With r²SCAN+D3(BJ), we obtain for Ti$_{3}$S$_{5}$O (No. 157) (remark: doubtful: the cell and its end members may not have kept one structure) an enthalpy of mixing ΔH$_{mix}$ from the P$\bar{3}$m1 end members TiS$_{2}$ and TiO$_{2}$ of 22.68 meV/atom.